crystal; system; theory; remark; result
Ti substituted for one Si atom 5.4 Å below the Si-terminated C49-TiSi2(021) surface; a < c < b setting; rev-vdW-DF2; the real surface would probably be partly covered by its own adatoms; "Ti z-coordinate relative to the top atoms of the clean slab (positive towards vacuum) -5.71 Å; deviation of the titanium atom from the regular lattice position 0.68 Å; distance from the titanium atom to its nearest silicon neighbor 2.63 Å; nearest Ti–Ti distance for the Ti atom 2.65 Å; partial charge on Ti from Bader analysis 0.81 e; maximum relaxation distance of any host atom 0.34 Å"
Si-terminated ZrSi2(021) surface with one Si atom at 0.4 Å depth replaced by Ti; b > a > c, Ti off-site after relaxation; rev-vdW-DF2; -; "Ti z-coordinate relative to the top atoms of the clean slab (positive towards vacuum) -2.13 Å; deviation of the titanium atom from the regular lattice position 1.72 Å; distance from the titanium atom to its nearest silicon neighbor 2.35 Å; distance from the titanium atom to its nearest zirconium neighbor 2.89 Å; partial charge on Ti from Bader analysis 0.77 e; maximum relaxation distance of any host atom 0.49 Å"
Ti in place of one Co atom 3.8 Å below the Co/Si-terminated CoSi2(110) surface; Ti relaxes off the site; rev-vdW-DF2; metastable, as the impurity lies lower away from the site; "Ti z-coordinate relative to the top atoms of the clean slab (positive towards vacuum) -3.62 Å; deviation of the titanium atom from the regular lattice position 0.90 Å; distance from the titanium atom to its nearest silicon neighbor 2.39 Å; partial charge on Ti from Bader analysis 1.00 e; maximum relaxation distance of any host atom 0.66 Å"